DFT results

- silica (P6_322, hexagonal): PBEsol ΔE_f -2.77 eV per atom [experiment: SiO2 (alpha, P3121): formation enthalpy -910.94 kJ/mol (298 K)]
- AuGaAl (I-4m2, tetragonal), under +4.5% of biaxial strain in the (001) plane: rev-vdW-DF2 near-Fermi-level density of states (DOS, window half-width ≈ 0.4 eV) 0.298 states/eV per atom
- β-gallium(III) oxide (100) surface, 18.2 Å film: PBE calculated band gap 1.98 eV [experiment: bulk Ga2O3 (β, C2/m): optical gap 4.7 eV (single crystal, (100) face, UV transmission)]
- NbVN2 (11-20) surface (P3m1, trigonal), 6.2 Å film: PBE (remark: doubtful) near-Fermi-level density of states (DOS, window half-width ≈ 0.2 eV) 0.398 states/eV per atom
- SrCuFeO3 (010) surface (Amm2, orthorhombic), 3.9 Å film: PBEsol work function Φ 3.95 eV
- Ga2AlNP2, (010)-cut slab, about 7 Å thick (on the ordered crystal's own axes), with As for the outermost P: HSE06@PBE calculated band gap 2.50 eV
- BaPbNb2O6 (P4/mmm, tetragonal), neutral Ba vacancy, 40-atom cell: PBEsol near-Fermi-level density of states (DOS, window half-width ≈ 0.4 eV) 0.245 states/eV per atom
- LiTi2S4 (Fd-3m, cubic): r2SCAN (remark: doubtful) net spin moment 0.12 Bohr magnetons per atom
- ordered W0.75Mo0.25Te2 (Pmm2, orthorhombic), neutral W vacancy (site 2 of 3), 24-atom cell, from the pure elements: PET-OMAD-S (machine-learned potential) (remark: doubtful: it includes the strain energy of another functional's geometry) E_f 2.21 eV
- alpha-quartz germania (0001) surface, 9.6 Å film: RPBE ionization energy 8.05 eV
- Hf2TiCo3Ge2Si (Pm, monoclinic): RPBE near-Fermi-level density of states (DOS, window half-width ≈ 0.4 eV) 0.668 states/eV per atom, spin polarization near the Fermi level 3.19 %
- CoPdGe2 (Pmn2_1, orthorhombic): revPBE (remark: doubtful: it includes the strain energy of another functional's geometry) ΔE_f -0.24 eV per atom
- TiNb2N3 (Cmcm): PET-OMAD-S (machine-learned potential) bulk modulus K 281 GPa
- ordered Zr0.5Ti0.5NCl (Pmm2, orthorhombic), isolated sheet, 2 layers: PBE+D3(BJ) cleaving energy 0.27 J/m^2
- stannite-type Cu2ZnGeTe4, Cu-site Mn, 1 in 8: MACE-MPA-0 (machine-learned potential) ΔE_sub 0.24 eV
- SnSSe (Pmn2_1, orthorhombic), isolated sheet, 1 layer: GLLB-SC calculated minimum direct energy gap 1.931 eV
- Hf3Zr2Sn (Pmm2, orthorhombic), Zr-site Sc (site 3 of 3), 1 in 8: PBEsol ΔE_sub -0.03 eV
- tungsten (110) surface (Im-3m, cubic), 6.7 Å film: vdW-DF-cx work function Φ 4.99 eV [experiment: work function 5.15 eV (bcc, single crystal, (110) face, contact potential difference)]
- beta-Si3N4 (P63/m), neutral Si interstitial, 28-atom cell, Si-rich: PET-OMat-S (machine-learned potential) E_f 6.25 eV
- WC-type niobium nitride, N-site C, under -0.5% of biaxial strain in the (0001) plane, 1 in 27: PW91 near-Fermi-level density of states (DOS, window half-width ≈ 0.4 eV) 0.166 states/eV per atom
- Ti2CrN3 (Immm, orthorhombic): PBEsol cell volume per atom 9.0 Å³/atom
- AgIn (C2/m), (100) surface, 14.3 Å film: r2SCAN (remark: doubtful: the cells may differ in a second way, such as a distortion that only some of them made, so their differences needn't come from the stated change) work function Φ 4.20 eV
- ScAlTaNbO8 (Cm): MACE-MPA-0+D3(BJ) (machine-learned potential) arithmetic mean of the Voigt and Reuss shear moduli 61.97 GPa, Hill Young's modulus E_H 165.4 GPa, highest Γ-point phonon frequency of the simulation cell 880.5 cm⁻¹, mixing energy relative to Al2TaNbO8 and Sc2TaNbO8 in the Cm structure 17.50 meV atom⁻¹, isotropic Poisson ratio (VRH) 0.335, isotropic aggregate V_P 7.035 km/s
- B1 silver chloride (001) surface, 21.8 Å film: WC (remark: doubtful: it includes the strain energy of another functional's geometry) surface formation energy 0.22 J/m^2